Formula  Space group  System  Functional  Remark  Result
AuLa2Pt  Amm2  -  HSE06 hybrid DFT  doubtful: it includes the strain energy of another functional's geometry  formation energy -1.0 eV/atom
ordered Hf0.25Zr0.75Br2  R3m  on the lattice of HfZr3Cl8  r2SCAN+D3(BJ)  -  lowest optical phonon at the zone centre (negative if imaginary) 112.8 cm⁻¹
ordered In0.2Ga0.4Al0.4As  I-4m2  -  optB88-vdW  -  mean electron effective mass 0.04 m_e
MgCdZn2Se4  P-42m  -  DFT (PBEsol)  -  elastic Debye temperature 233.8 K
TiAgAl  P63/mmc  -  HSE06 hybrid DFT  -  density of states within about 0.2 eV of the Fermi level 0.674 states/eV per atom; shear modulus (Hill average) 63.58 GPa; Young's modulus (Hill average) 162.0 GPa; elastic constant C11 232.2 GPa; elastic constant C12 81.51 GPa; elastic constant C13 64.68 GPa
AgNi2S4V  P-42m  +2.4% uniaxial strain along [110], other dimensions held  HSE06 hybrid DFT  -  net magnetic moment 0.2 μB/atom
ordered In0.5Ga0.25Al0.25As  R3m  -  r2SCAN meta-GGA  -  lowest optical phonon at the zone centre (negative if imaginary) 39.72 cm⁻¹
SiV5  Cmmm  -  PET-OMat-S (machine-learned potential)  -  shear modulus (Hill average) 61.11 GPa; Young's modulus (Hill average) 165.0 GPa; Poisson's ratio (Hill average) 0.350; longitudinal speed of sound in a polycrystal 6.685 km/s; transverse speed of sound in a polycrystal 3.209 km/s; elastic Debye temperature 454.6 K
AsGa4N3  P3m1  +3% biaxial strain in the (10-10) plane  r2SCAN meta-GGA  doubtful  energy relative to the unstrained cell 18.84 meV/atom
ScPtNi2  P4/mmm  at 10 GPa  HSE06 hybrid DFT  -  volume 13 Å³/atom
ordered ScBr2I0.5Cl0.5  Cm  -  DFT-LDA  -  volume 29 Å³/atom
C3Ta5V  P3m1  -  DFT-LDA  -  density of states within about 0.2 eV of the Fermi level 0.289 states/eV per atom